{"formula": "Sc2Ni3", "sg": "Cmce, #64", "xc": "DFT (LDA)", "remark": "doubtful: it includes the strain energy of another functional's geometry", "formation energy per atom [eV per atom]": -0.5}
{"formula": "Mg4Au3In", "sg": "P4/mmm, #123", "xc": "DFT-HSE06", "remark": "doubtful: it includes the strain energy of another functional's geometry", "formation energy per atom [eV per atom]": -0.5}
{"formula": "VNiBi", "sg": "P63/mmc, #194", "xc": "DFT-PBEsol", "remark": "not the ground state", "formation energy per atom [eV per atom]": 0.3}
{"formula": "In4PAsSb2", "sg": "Aem2", "xc": "PET-OMAD-S (machine-learned potential)", "formation energy per atom [eV per atom]": -0.1}
{"formula": "CaAl2Sb", "sg": "P4/mmm, #123", "xc": "optPBE-vdW", "formation energy per atom [eV per atom]": -0.3}
{"formula": "Ti2N2O", "sg": "P-3m1, #164", "xc": "DFT-HSE06", "formation energy per atom [eV per atom]": -1.8}
{"formula": "Ca3NbFe2S9", "sg": "P-3m1, #164", "xc": "DFT-PBEsol", "formation energy per atom [eV per atom]": -0.9}
{"formula": "Zr2GeAsTe2", "sg": "P-4m2", "xc": "MS-PBEl", "remark": "doubtful: it includes the strain energy of another functional's geometry", "formation energy per atom [eV per atom]": -0.9}
{"formula": "Cu2ZnSnSeTe3", "sg": "Ama2, #40", "xc": "DFT-PBEsol", "formation energy per atom [eV per atom]": -0.2}
{"formula": "TiIr2", "sg": "Cmmm, #65", "xc": "optB88-vdW", "formation energy per atom [eV per atom]": -0.8}
{"formula": "Ca2ZnSO6", "sg": "R-3, #148", "xc": "DFT-HSE06", "formation energy per atom [eV per atom]": -2.0}
{"formula": "cadmium tin phosphide", "sg": "Amm2, #38", "experiment": "CdSnP2 (I-42d): formation enthalpy = -89.8 kJ/mol", "xc": "DFT-HSE06", "remark": "doubtful: it includes the strain energy of another functional's geometry", "formation energy per atom [eV per atom]": -0.1}
{"formula": "BaBi2O4", "sg": "Fd-3m, #227", "xc": "MACE-MPA-0 (machine-learned potential)", "formation energy per atom [eV per atom]": -1.8}
{"formula": "ScCoSiC", "sg": "Pmc21", "xc": "DFT (LDA)", "remark": "doubtful: it includes the strain energy of another functional's geometry", "formation energy per atom [eV per atom]": -0.2}
{"formula": "HoNi3B2", "sg": "P6/mmm, #191", "xc": "MACE-MPA-0 (machine-learned potential)", "remark": "not the ground state", "formation energy per atom [eV per atom]": -0.5}
{"formula": "ZrTa2S2Se4", "sg": "P3m1, #156", "xc": "TM", "remark": "doubtful: it includes the strain energy of another functional's geometry", "formation energy per atom [eV per atom]": -1.1}